Calculated properties

With ωB97X-D3(BJ), we obtain for gaseous CrCp(CO)(NO)⁺ (doublet, cation of: carbonyl(cyclopentadienyl)(nitrosyl)chromium) (remark: a ground state's spin is unsure) a length of the shortest bond between central Cr and ligand C of 2.071 Å, a maximum centre-to-ligand Cr–C distance of 2.205 Å, a Cr–N interatomic distance of 1.746 Å, a ∠(C–Cr–Cp_cent) of 124 °, a C–Cr–N interatomic angle of 96 ° and a ∠Cp–Cr–N of 128 °.